Computed values

Compound, Space group, System, Method, Result, experimental value
CuPt-type InGaP2, -, -, MACE-MPA-0 (machine-learned potential), bulk modulus B 70 GPa, -
Rb4NCl, "C2/m, #12", -2.4% biaxial strain parallel to (001), DFT (PBEsol), atomic volume 43.9 A^3/atom, -
TaWSi2, "Pmmm, #47", at a pressure of 3 GPa, r2SCAN meta-GGA, electronic DOS in a window of about ±0.2 eV centered on the Fermi energy 0.476 states/eV per atom; average Fermi velocity 7.209 10⁵ m/s, -
CdMn2ZnTe4, "Cm, #8", -1% biaxial strain parallel to (001), DFT (PBE), magnetization M 1.25 Bohr magnetons per atom, -
hexagonal close-packed Pt, -, -, r2SCAN meta-GGA, ρ_calc 20.96 g cm⁻³; mean NN distance 2.737 Å; unit-cell edge length a 2.737 Å; lattice parameter c 4.766 Å; minimum distance from Pt to any other atom 2.737 Å, "Pt (native platinum, Fm-3m): density = 21.45 g/cm³"
HfNbP2, "P-6m2, #187", -, DFT (PBE), electronic DOS in a window of about ±0.2 eV centered on the Fermi energy 0.424 states/eV per atom, -
CsKGe2Br6, "Pm, #6", under uniaxial strain of -2% in the [100] direction, r²SCAN+D3(BJ), electron effective mass 0.55 m_e, -
VMoN2, P-3m1, -, PBE+SOC, electronic DOS in a window of about ±0.2 eV centered on the Fermi energy 0.489 states/eV per atom, -
Sc2TiSiO7, Cm, -3.6% biaxial strain in the (001) plane, r2SCAN meta-GGA, calculated E_gap 4.45 eV, -
InGaAl2N4, Pm, -, DFT (PBEsol), atomic volume 11.8 A^3/atom, -
perovskite CsCaF3, -, -, DFT (PBE), min. optical phonon freq. at Γ (imag. as negative) 83.16 cm⁻¹, -
CdZnSn2O6, "R3, #146", -1.5% biaxial strain parallel to (10-10), PBE0@PBE, calculated E_gap 3.86 eV, -